DFT results

(001) monoclinic germanium dioxide surface, 9.6 Å thick film by DFT-r2SCAN => γ_surf 1.40 J/m2
(11-20) BiRhBaO6 surface in P312, 8.1 Å thick film by BEEF-vdW (remark: doubtful: it includes the strain energy of another functional's geometry) => γ_surf 0.59 J/m2
C49 TiSi2 in Cmcm, (110) surface, 17.0 Å film by DFT-r2SCAN => γ_surf 1.95 J/m2
(10-10) AlAu2Hf surface in P63/mmc, 11.4 Å thick film by MACE-MPA-0 (machine-learned potential) => γ_surf 1.72 J/m2
(010) Rh5Cr surface in Cmmm, 5.6 Å thick film by DFT-r2SCAN => γ_surf 2.43 J/m2
(0001) Zn3Mg4 surface in P63/m, 11.5 Å thick film by DFT-HSE06 (remark: doubtful: it includes the strain energy of another functional's geometry) => γ_surf 0.66 J/m2
(100) GaIn4As2Sb3 surface in I-4m2, 4.4 Å thick film by DFT-r2SCAN => γ_surf 0.40 J/m2
(100) BiMgCs surface in P4/nmm, 12.5 Å thick film by PET-MAD-S 1.6 (machine-learned potential) => γ_surf 0.37 J/m2
(110) HgRbF2Br surface in P21/m, 7.8 Å thick film by DFT-r2SCAN => γ_surf 0.13 J/m2
(001) AlAuS2 surface in C2/c, 5.8 Å thick film by r2SCAN+SOC => γ_surf 0.30 J/m2
(11-20) InTi2 surface in P63/mmc, 4.7 Å thick film by DFT-HSE06 (remark: doubtful: it includes the strain energy of another functional's geometry) => γ_surf 1.63 J/m2
Ba2NiO4 in I4/mmm, (001) surface, 12.9 Å film by DFT-HSE06 (remark: doubtful: it includes the strain energy of another functional's geometry) => γ_surf 0.29 J/m2
K2SrZn2S4 in C2/m, (010) surface, 4.0 Å film by PET-OMat-S (machine-learned potential) => γ_surf 0.29 J/m2
(010) K2S2O5 surface in P21/m, 6.1 Å thick film by HISS (remark: doubtful: it includes the strain energy of another functional's geometry) => γ_surf 0.27 J/m2
Sc4Ru3Co in I4/mmm, (100) surface, 4.4 Å film by SevenNet-0 (machine-learned potential) => γ_surf 1.41 J/m2
(100) Al5NiCo2 surface in I4mm, 9.9 Å thick film by r2SCAN+rVV10 => γ_surf 1.77 J/m2